Calculated properties

DFT-PBEsol predicts that Ca3PBr3 (space group Pm-3m) has a bulk modulus of 40 GPa.
DFT-PBEsol gives NaLaLiInCl6 (space group R3) a volume of 27 Å³ per atom.